Crystal  Symmetry  Case  Method  Remark  Result
orthorhombic SrBi₂Ta₂O₉  Cmc2₁  aluminum substituting for strontium (Al_Sr), growth conditions chosen to minimise the dopant's formation energy, chemical potentials of -4.91 eV (Al) and -5.01 eV (Sr) referenced to the elements  r2SCAN with HSE06 band edges  not checked against measurements  defect formation energy at the valence band maximum (q = +1) -0.13 eV; formation energy with the Fermi level at midgap 1.76 eV
zinc-blende CdS  -  gadolinium substituting for cadmium (Gd_Cd), growth conditions chosen to minimise the dopant's formation energy, chemical potentials of -3.53 eV (Gd) and 0 eV (Cd) referenced to the elements  r2SCAN with HSE06 band edges  the guest's 4f shell is frozen; not checked against measurements  defect formation energy at the valence band maximum (q = +1) -0.89 eV; formation energy with the Fermi level at midgap 0.17 eV
Ga₃AlP₄  P-43m  iridium substituting for gallium (Ir_Ga), atomically ordered alloy, growth limit most favourable to defect formation, iridium and gallium chemical potentials of -1.21 and -0.42 eV, respectively, measured from the elements  r2SCAN with HSE06 band edges  not checked against measurements  defect formation energy at the valence band maximum (q = +2) 1.77 eV; defect formation energy at the valence band maximum (q = -1) 4.16 eV; defect formation energy at the valence band maximum (q = -2) 6.25 eV; defect formation energy at the valence band maximum (q = -3) 8.86 eV
cubic GaSb  -  bismuth substituting for antimony (Bi_Sb), growth conditions chosen to minimise the dopant's formation energy, chemical potentials of 0 eV (Bi) and -0.42 eV (Sb) referenced to the elements  r2SCAN+rVV10 with HSE06 band edges  an unsure finite-size correction; not checked against measurements  defect formation energy at the valence band maximum (q = 0) 0.06 eV; formation energy with the Fermi level at midgap 0.06 eV
Al₈SbAs₇  F-43m  zirconium substituting for aluminum (Zr_Al), ordered-alloy host, Wyckoff position 16e, coordinated by 4 As atoms (mean bond length 2.48 Å), growth limit most favourable to the defect, Δμ(Zr) = -1.6 eV, Δμ(Al) = -0.17 eV vs. the elemental phases  r2SCAN with HSE06 band edges + a polaron self-interaction correction  not checked against measurements  defect formation energy at the valence band maximum (q = 0) 2.25 eV
MgZn7Se8  F-43m  Mn on Zn's site, an ordered alloy, on the 4b site with 4 Se neighbours at a mean 2.47 Å, in the growth that favours it most, with chemical potentials relative to the elements of -1.87 eV for Mn and -1.55 eV for Zn  r2SCAN with HSE06 band edges  not checked against measurements  defect formation energy at the valence band maximum (q = 0) 0.08 eV; formation energy with the Fermi level at midgap 0.08 eV
GaAl₇N₈  Cm  carbon substituting for nitrogen (C_N), ordered alloy, Wyckoff position 2a, neighbors: 3 Al + 1 Ga, mean distance 1.91 Å, optimal growth conditions for incorporation on this site, element-referenced chemical potentials C: 0 eV, N: -1.3 eV  r2SCAN with HSE06 band edges  not checked against measurements  defect formation energy at the valence band maximum (q = +2) 2.69 eV; defect formation energy at the valence band maximum (q = +1) 2.76 eV; defect formation energy at the valence band maximum (q = -1) 5.29 eV
InAl3As4  P-43m  La on Al's site, an ordered alloy, in the growth that favours it most, with chemical potentials relative to the elements of -3.61 eV for La and -1.22 eV for Al  r2SCAN with HSE06 band edges  not converged with the cell's size; not checked against measurements  defect formation energy at the valence band maximum (q = +2) 2.91 eV; defect formation energy at the valence band maximum (q = +1) 2.22 eV; defect formation energy at the valence band maximum (q = 0) 2.34 eV; formation energy with the Fermi level at midgap 2.34 eV